1. bare non-crystalline Al2O3, surface Al atom (bonded to 3 O, and to Cl of the adsorbate; 0.1 Å below the adsorbate-free surface's top heavy atom) beside reacted SiH2Cl2 (split into ClH2Si (on O) and Cl (on Al)), coverage 0.90 per nm²: PBEsol ΔSCF on r²SCAN+rVV10 geometries (remark: its lab check passed, but had no case like this; one small patch, and a learned potential made the glass; its calibration, in a metal, may not carry over; other products may be lower) Al 2p3/2 core ionization energy (relative to the vacuum level of the surface with no adsorbate, calibrated using one experimental peak) 79.72 eV
2. pristine AlN(10-10), surface Al atom (bonded to 3 N, and to Cl of the adsorbate; level with the adsorbate-free surface's top heavy atom; Al-N 1.79 to 1.90 Å, Al-adsorbate Cl 2.26 Å; one of 2 alike) beside the adsorbed product of the step TiCl4 → TiCl3* + Cl*, coverage 1.08 per nm²: PBEsol ΔSCF on r²SCAN+rVV10 geometries (remark: its lab check passed, but had no case like this; its calibration, in a metal, may not carry over; the product may have lower forms) Al 2p3/2 core ionization energy (relative to the vacuum level of the surface with no adsorbate, calibrated using one experimental peak) 77.82 eV
3. clean (111) surface of aluminum, surface Al atom (bonded to 9 Al, and to O of the adsorbate; 0.1 Å above the adsorbate-free surface's top heavy atom; one of 2 alike) beside reacted CO2 (split into O (on Al) and CO (on Al)), coverage 0.91 per nm²: RPBE ΔSCF on r²SCAN+rVV10 geometries (remark: its lab check passed, but had no case like this; other products may be lower) Al 2p3/2 binding energy (referenced to the Fermi level, calibrated to one measured line) 73.11 eV, Al 2p3/2 BE shift from the substrate signal 0.46 eV